Formula & Symmetry & Case & Method & Remark & Result \\
\hline
AuAl & No. 11 & V_AuV_Al, cell_angle_beta 92 & r2SCAN + transition-state theory with r2SCAN vibrations & this method missed its lab check on diffusion in compounds; a lower path may exist & decadic logarithm of the defect diffusivity in cm²/s at 300 °C, across (001) -8.5 \\
HfAl & No. 63 & hafnium vacancy defect & r2SCAN + transition-state theory with r2SCAN vibrations & this method missed its lab check on diffusion in compounds; a lower path may exist; uses lower magnetic states in which it wasn't relaxed & log10(D_defect,b / cm² s⁻¹) at 300 °C -21.2 \\
Al vacancy on Al-terminated L12 Al3Sc(110) & - & lowest-energy termination, no surface reconstruction & RPBE + transition-state theory with r2SCAN vibrations & the same calculation in r2SCAN missed its lab check on pure metals' adatoms & log10 of the single-defect diffusivity transverse to [001] in cm² s⁻¹ at 300 °C -11.3; log10 of the mass-transfer surface diffusivity δs·Ds in cm^3/s across [001] at 100 °C, stoichiometric composition -28.4; log10 of the mass-transfer surface diffusivity δs·Ds in cm^3/s across [001] at 300 °C, stoichiometric composition -21.8; log10 of the mass-transfer surface diffusivity δs·Ds in cm^3/s across [001] at 400 °C, stoichiometric composition -20.0 \\
Ni3Si & Pm-3m & interstitial Ni & PBEsol + transition-state theory with r2SCAN vibrations & the same calculation in r2SCAN missed its lab check on diffusion in compounds & log10 of the defect diffusion coefficient in cm²/s at 300 °C -4.9 \\
V_Sc on the Sc/Si-terminated (001) surface of CrB-type ScSi & - & without surface reconstruction & PBEsol + transition-state theory with r2SCAN vibrations & the same calculation in r2SCAN missed its lab check on pure metals' adatoms; a lower path may exist & log10 of the defect diffusivity along [100] in cm²/s at 300 °C -15.4; log10 [δ_sD_s (cm³/s)] along [100], 100 °C, stoichiometric compound -46.3; log10 [δ_sD_s (cm³/s)] along [100], 300 °C, stoichiometric compound -33.5; log10 [δ_sD_s (cm³/s)] along [100], 400 °C, stoichiometric compound -29.9 \\
single silicon adatom on the silicon-terminated (101) face of ThSi2-structured LaSi2 & - & most stable rearrangement of the surface atoms found with 1×1 periodicity & RPBE + transition-state theory with r2SCAN vibrations & the same calculation in r2SCAN missed its lab check on pure metals' adatoms; a lower path may exist & log10 of the defect diffusivity along [010] in cm²/s at 300 °C -5.9; log10 [δ_sD_s (cm³/s)] along [010], 100 °C, stoichiometric compound -18.4; log10 [δ_sD_s (cm³/s)] along [010], 300 °C, stoichiometric compound -15.4; log10 [δ_sD_s (cm³/s)] along [010], 400 °C, stoichiometric compound -14.5 \\
NiSi & No. 62 & nickel-on-silicon-site plus silicon monovacancy pair & RPBE + transition-state theory with r2SCAN vibrations & the same calculation in r2SCAN missed its lab check on diffusion in compounds; its lowest form is Ni vacancy plus 2 × Ni on Si's site; a lower path may exist & log10(D_defect,c / cm² s⁻¹) at 300 °C -14.8 \\
the Ni adatom on Al/Ni-terminated CsCl-type NiAl(110) & - & ideal cut & RPBE + transition-state theory with r2SCAN vibrations & the same calculation in r2SCAN missed its lab check on pure metals' adatoms & log10 of the single-defect diffusivity transverse to [001] in cm² s⁻¹ at 300 °C -5.6; log10 of the mass-transfer surface diffusivity δs·Ds in cm^3/s across [001] at 100 °C, stoichiometric composition -32.5; log10 of the mass-transfer surface diffusivity δs·Ds in cm^3/s across [001] at 300 °C, stoichiometric composition -24.6; log10 of the mass-transfer surface diffusivity δs·Ds in cm^3/s across [001] at 400 °C, stoichiometric composition -22.4 \\
V_Ca on the Ca/Si-terminated (001) surface of CrB-type CaSi & - & without surface reconstruction & PBEsol + transition-state theory with r2SCAN vibrations & the same calculation in r2SCAN missed its lab check on pure metals' adatoms; its lowest form is Si vacancy plus Si on Ca's site; this ideal face wouldn't be stable in equilibrium & log10 of the defect diffusivity along [100] in cm²/s at 300 °C -17.5 \\
Al3V & No. 139 & aluminum–vanadium divacancy, D0₂₂ phase & PBEsol + transition-state theory with r2SCAN vibrations & the same calculation in r2SCAN missed its lab check on diffusion in compounds; a lower path may exist; uses lower magnetic states in which it wasn't relaxed & log10 of the defect diffusivity in the basal plane in cm²/s at 300 °C -19.7 \\
Si vacancy on the Rh/Si-terminated (100) surface of B20 RhSi & - & lowest-energy termination, no surface reconstruction & r2SCAN + transition-state theory with r2SCAN vibrations & this method missed its lab check on pure metals' adatoms & log₁₀ defect diffusivity (cm²/s) at 300 °C along the slower of two perpendicular in-plane axes -16.1; log₁₀ of the surface diffusion parameter δD_s (cm³/s) for mass transport on a stoichiometric crystal at 100 °C, along the lower-diffusivity of two orthogonal in-plane axes -40.9; log₁₀ of the surface diffusion parameter δD_s (cm³/s) for mass transport on a stoichiometric crystal at 300 °C, along the lower-diffusivity of two orthogonal in-plane axes -30.1; log₁₀ of the surface diffusion parameter δD_s (cm³/s) for mass transport on a stoichiometric crystal at 400 °C, along the lower-diffusivity of two orthogonal in-plane axes -27.1 \\
ScAl & Pm-3m & Al on Sc's site paired with one Sc vacancy & RPBE + transition-state theory with r2SCAN vibrations & the same calculation in r2SCAN missed its lab check on diffusion in compounds & log10 of the defect diffusion coefficient in cm²/s at 300 °C -13.5 \\
Al8Mo3 & C2/m & Mo vacancy, cell with β = 101° & PBEsol + transition-state theory with r2SCAN vibrations & the same calculation in r2SCAN missed its lab check on diffusion in compounds; a lower path may exist & log10(D_defect,b / cm² s⁻¹) at 300 °C -32.2 \\
W5Si3 & I4/mcm & W on Si's site paired with one Si vacancy & PBEsol + transition-state theory with r2SCAN vibrations & the same calculation in r2SCAN missed its lab check on diffusion in compounds; a lower path may exist & log10 of the defect diffusivity in the basal plane in cm²/s at 300 °C -46.7 \\
Re2Al & No. 139 & rhenium self-interstitial & RPBE + transition-state theory with r2SCAN vibrations & the same calculation in r2SCAN missed its lab check on diffusion in compounds; a lower path may exist & log10 of the defect diffusivity in the basal plane in cm²/s at 300 °C -8.5 \\
Cu atom adsorbed on the Al/Cu-terminated C2/m-CuAl(20-1) surface & - & ideal cut, cell with β = 125° & RPBE + transition-state theory with r2SCAN vibrations & the same calculation in r2SCAN missed its lab check on pure metals' adatoms; a lower path may exist; a lower form of the defect may exist; another, rearranged cut of this plane is lower; this ideal face wouldn't be stable in equilibrium & log10 of the single-defect diffusivity transverse to [0-10] in cm² s⁻¹ at 300 °C -12.1 \\
Ti5Si3 & No. 193 & silicon-on-titanium-site plus titanium monovacancy pair & RPBE + transition-state theory with r2SCAN vibrations & the same calculation in r2SCAN missed its lab check on diffusion in compounds; a lower path may exist; uses lower magnetic states in which it wasn't relaxed & log10(D_defect,c / cm² s⁻¹) at 300 °C -16.7 \\
PdAl & No. 198 & aluminum-on-palladium-site plus palladium monovacancy pair & RPBE + transition-state theory with r2SCAN vibrations & the same calculation in r2SCAN missed its lab check on diffusion in compounds & log10 of the defect diffusion coefficient in cm²/s at 300 °C -18.2 \\
Al2Y & No. 227 & yttrium vacancy defect & RPBE + transition-state theory with r2SCAN vibrations & the same calculation in r2SCAN missed its lab check on diffusion in compounds & log10 of the defect diffusion coefficient in cm²/s at 300 °C -7.5 \\
Zr adatom on Al-terminated D023 Al3Zr(110) & - & lowest-energy termination, no surface reconstruction & RPBE + transition-state theory with r2SCAN vibrations & the same calculation in r2SCAN missed its lab check on pure metals' adatoms; its lowest form is Zr on Al's site plus Al adatom; a lower path may exist & log10 of the single-defect diffusivity transverse to [-110] in cm² s⁻¹ at 300 °C -13.4; log10 of the mass-transfer surface diffusivity δs·Ds in cm^3/s across [-110] at 100 °C, stoichiometric composition -46.0; log10 of the mass-transfer surface diffusivity δs·Ds in cm^3/s across [-110] at 300 °C, stoichiometric composition -33.1; log10 of the mass-transfer surface diffusivity δs·Ds in cm^3/s across [-110] at 400 °C, stoichiometric composition -29.5 \\
surface vacancy in fcc Ir(111) & - & without surface reconstruction & r2SCAN + transition-state theory with r2SCAN vibrations & this method missed its lab check on pure metals' adatoms & log10 of the defect diffusion coefficient in cm²/s at 300 °C -21.1; log10[δs Ds (cm³/s)] at T = 100 °C -60.8; log10[δs Ds (cm³/s)] at T = 300 °C -42.6; log10[δs Ds (cm³/s)] at T = 400 °C -37.6 \\
V_Al on the Al/Rh-terminated (110) surface of CsCl-type RhAl & - & without surface reconstruction & RPBE + transition-state theory with r2SCAN vibrations & the same calculation in r2SCAN missed its lab check on pure metals' adatoms & log10 of the defect diffusivity along [001] in cm²/s at 300 °C -12.0; log10 [δ_sD_s (cm³/s)] along [001], 100 °C, stoichiometric compound -46.1; log10 [δ_sD_s (cm³/s)] along [001], 300 °C, stoichiometric compound -33.3; log10 [δ_sD_s (cm³/s)] along [001], 400 °C, stoichiometric compound -29.8 \\
ZrSi2 & No. 63 & zirconium vacancy defect & PBEsol + transition-state theory with r2SCAN vibrations & the same calculation in r2SCAN missed its lab check on diffusion in compounds; a lower path may exist & log10(D_defect,c / cm² s⁻¹) at 300 °C -45.7 \\
the Al vacancy on Al/Li-terminated L12 Al3Li(111) & - & top atoms shifted to the lowest form found in the cut's own cell & PBEsol + transition-state theory with r2SCAN vibrations & the same calculation in r2SCAN missed its lab check on pure metals' adatoms; its lowest form is Al vacancy plus Li on Al's site plus Al on Li's site; a lower form of the defect may exist; this form of the face wouldn't be stable in equilibrium & log10 of the defect diffusivity along [10-1] in cm²/s at 300 °C -7.7; log10 [δ_sD_s (cm³/s)] along [10-1], 100 °C, stoichiometric compound -23.1; log10 [δ_sD_s (cm³/s)] along [10-1], 300 °C, stoichiometric compound -18.7; log10 [δ_sD_s (cm³/s)] along [10-1], 400 °C, stoichiometric compound -17.5 \\
Si_ad on Si/Zr-terminated ZrSi(111) (CrB type) & - & lowest-energy termination, no surface reconstruction & PBEsol + transition-state theory with r2SCAN vibrations & the same calculation in r2SCAN missed its lab check on pure metals' adatoms; the path runs obliquely to this direction & log10 of the single-defect diffusivity transverse to [1-10] in cm² s⁻¹ at 300 °C -9.1; log10 of the mass-transfer surface diffusivity δs·Ds in cm^3/s across [1-10] at 100 °C, stoichiometric composition -25.5; log10 of the mass-transfer surface diffusivity δs·Ds in cm^3/s across [1-10] at 300 °C, stoichiometric composition -19.9; log10 of the mass-transfer surface diffusivity δs·Ds in cm^3/s across [1-10] at 400 °C, stoichiometric composition -18.4 \\
OsAl & No. 221 & osmium self-interstitial & r2SCAN + transition-state theory with r2SCAN vibrations & this method missed its lab check on diffusion in compounds; uses lower magnetic states in which it wasn't relaxed & log10 of the defect diffusion coefficient in cm²/s at 300 °C -5.1 \\
Si(ads) on the CsCl-type RuSi(211) surface (Ru/Si termination) & - & without surface reconstruction & PBEsol + transition-state theory with r2SCAN vibrations & the same calculation in r2SCAN missed its lab check on pure metals' adatoms; this ideal face wouldn't be stable in equilibrium & log10 of the defect diffusivity along [01-1] in cm²/s at 300 °C -15.1 \\
Mo5Si3 & No. 140 & silicon self-interstitial & r2SCAN + transition-state theory with r2SCAN vibrations & this method missed its lab check on diffusion in compounds & log10 of the defect diffusivity in the basal plane in cm²/s at 300 °C -13.2 \\
TaSi2 & P6222 & Ta-Si divacancy & PBEsol + transition-state theory with r2SCAN vibrations & the same calculation in r2SCAN missed its lab check on diffusion in compounds; a lower path may exist & log10 of the defect diffusivity in the basal plane in cm²/s at 300 °C -27.1 \\
Al3Hf & No. 139 & aluminum vacancy defect, D0₂₂ phase & RPBE + transition-state theory with r2SCAN vibrations & the same calculation in r2SCAN missed its lab check on diffusion in compounds & log10 of the defect diffusivity in the basal plane in cm²/s at 300 °C -10.4 \\
Y vacancy on Al-terminated D019 Al3Y(10-11) & - & lowest-energy termination, no surface reconstruction & PBEsol + transition-state theory with r2SCAN vibrations & the same calculation in r2SCAN missed its lab check on pure metals' adatoms; its lowest form is Al vacancy plus Al on Y's site; a lower path may exist; this ideal face wouldn't be stable in equilibrium & log10 of the single-defect diffusivity transverse to [010] in cm² s⁻¹ at 300 °C -33.7; log10 of the mass-transfer surface diffusivity δs·Ds in cm^3/s across [010] at 100 °C, stoichiometric composition -66.7; log10 of the mass-transfer surface diffusivity δs·Ds in cm^3/s across [010] at 300 °C, stoichiometric composition -45.8; log10 of the mass-transfer surface diffusivity δs·Ds in cm^3/s across [010] at 400 °C, stoichiometric composition -40.1 \\
TiSi2 & No. 70 & silicon vacancy defect, a < b < c & RPBE + transition-state theory with r2SCAN vibrations & the same calculation in r2SCAN missed its lab check on diffusion in compounds & log10(D_defect,b / cm² s⁻¹) at 300 °C -5.7 \\